[HSE06+D3(BJ)] SbSeBr (P63mc): formation energy per atom = -0.51 eV atom⁻¹
[HSE06] Ga4PBi2Sb (R3m): formation energy per atom = -0.12 eV atom⁻¹
[TM] CdGaAlSTeSe2 (P1): formation energy per atom = -0.63 eV atom⁻¹
[LDA] Mg3Ir2PtIn3 (P-62m): formation energy per atom = -0.40 eV atom⁻¹
[OFR2] W2Ti3C5 (P-6m2) (remark: doubtful: it includes the strain energy of another functional's geometry): formation energy per atom = -0.29 eV atom⁻¹
[WC] SrAg2S2 (I4/mmm): formation energy per atom = -0.84 eV atom⁻¹
[PBEsol] SrHfF6 (Fm-3m), initially in the Fm-3m phase: formation energy per atom = -3.86 eV atom⁻¹
[LDA] KLaO2 (P63/mmc): formation energy per atom = -2.97 eV atom⁻¹
[LDA] Zr3TiBi2As2 (P3m1): formation energy per atom = -0.87 eV atom⁻¹
[vdW-DF2] In5Al2As4P3 (R3m) (remark: doubtful: it includes the strain energy of another functional's geometry): formation energy per atom = -0.29 eV atom⁻¹
[HSE06+D3(BJ)] H2GaCl5 (P1): formation energy per atom = -0.94 eV atom⁻¹
[PET-OMat-S (machine-learned potential)] CrPb2 (P6422): formation energy per atom = 0.52 eV atom⁻¹
[r2SCAN] Na3PSe3S (R3m): formation energy per atom = -0.95 eV atom⁻¹
[HSE06] WNbGe2 (P-6m2) (remark: doubtful: it includes the strain energy of another functional's geometry): formation energy per atom = -0.02 eV atom⁻¹
[LDA] SiGe5O12 (P1) (remark: doubtful: it includes the strain energy of another functional's geometry): formation energy per atom = -2.05 eV atom⁻¹
[r2SCAN+D3(BJ)-ATM] Al4SbN3 (P21): formation energy per atom = -0.92 eV atom⁻¹